DFT results

Compound, Space group, System, Method, Result, expt.
Ba2O6TaTi, P4/mmm, -, PBE, unit-cell parameter a 4.075 Å; lattice constant c 8.172 Å; D_calc 7.334 g/cm3; average nearest-neighbour interatomic distance 2.185 Å; smallest first-neighbour distance of barium 2.806 Å; maximum distance from Ba to its first-shell neighbors 2.967 Å, -
NbO6Zr2, P-3m1, (11-20) in-plane biaxial strain of -0.5%, PBE, unit-cell parameter a 3.584 Å; lattice constant c 8.754 Å; D_calc 6.302 g/cm3; average nearest-neighbour interatomic distance 2.175 Å; smallest first-neighbour distance of zirconium 2.197 Å; maximum distance from Zr to its first-shell neighbors 2.227 Å, -
In3Ga2N5, Cm, +0.75% uniaxial strain along [010], PBEsol, unit-cell parameter a 11.26 Å; lattice parameter b 3.399 Å; lattice constant c 8.291 Å; D_calc 6.682 g/cm3; average nearest-neighbour interatomic distance 2.009 Å; smallest first-neighbour distance of indium 2.135 Å, -
ordered AlP0.25As0.5Sb0.25, Pmm2, (001) in-plane biaxial strain of +3%, PBEsol, unit-cell parameter a 4.187 Å; lattice parameter b 8.394 Å; lattice constant c 5.538 Å; D_calc 3.502 g/cm3; average nearest-neighbour interatomic distance 2.466 Å; smallest first-neighbour distance of phosphorus 2.387 Å, -
AuCuSn2, R3, -, PBE, unit-cell parameter a 7.492 Å; lattice constant c 16.03 Å; D_calc 9.552 g/cm3; average nearest-neighbour interatomic distance 2.686 Å, -
ordered Sn0.5Si0.5O2, P2, (100) in-plane biaxial strain of +0.8%, PBEsol, unit-cell parameter a 5.706 Å; lattice parameter b 5.319 Å; lattice constant c 8.463 Å; D_calc 4.133 g/cm3; average nearest-neighbour interatomic distance 1.726 Å; smallest first-neighbour distance of silicon 1.636 Å, -
B2GaN3, Imm2, (001) in-plane biaxial strain of -1.6%, PBEsol, unit-cell parameter a 2.680 Å; lattice parameter b 8.100 Å; lattice constant c 4.005 Å; D_calc 5.094 g/cm3; average nearest-neighbour interatomic distance 1.610 Å; smallest first-neighbour distance of nitrogen 1.544 Å, -
CHf2N3V2, C2/m, (100) in-plane biaxial strain of +1%, r2SCAN, unit-cell parameter a 10.24 Å; lattice parameter b 3.125 Å; lattice constant c 5.360 Å; D_calc 10.07 g/cm3; average nearest-neighbour interatomic distance 2.085 Å; smallest first-neighbour distance of vanadium 2.017 Å, -
TaP (tantalum phosphide), P-6m2, (0001) in-plane biaxial strain of -1.2%, PBE, unit-cell parameter a 3.281 Å; lattice constant c 3.365 Å; D_calc 11.22 g/cm3; average nearest-neighbour interatomic distance 2.534 Å; smallest first-neighbour distance of phosphorus 2.534 Å; maximum distance from P to its first-shell neighbors 2.534 Å, unstrained TaP (I41md): density = 11.1 g/cm³ (given as specific gravity)
A15 PbV3, -, uniaxial strain ε = -0.8% along [111], PBE, unit-cell parameter a 5.020 Å; D_calc 9.452 g/cm3; average nearest-neighbour interatomic distance 2.584 Å; smallest first-neighbour distance of vanadium 2.510 Å; maximum distance from V to its first-shell neighbors 3.114 Å; mean transverse strain ε_trans 0.390 %, "unstrained PbV3 (A15, Pm-3n): a = 4.937 Å"
TiW6, Fmmm, -, PBE, unit-cell parameter a 3.183 Å; lattice parameter b 4.519 Å; lattice constant c 31.46 Å; D_calc 16.89 g/cm3; average nearest-neighbour interatomic distance 2.748 Å, -
SnSiGe2, P3m1, -2.4% uniaxial strain along [11-20], PBE, unit-cell parameter a 4.176 Å; lattice constant c 13.76 Å; D_calc 4.743 g/cm3; average nearest-neighbour interatomic distance 2.499 Å; smallest first-neighbour distance of germanium 2.415 Å; maximum distance from Ge to its first-shell neighbors 2.680 Å, -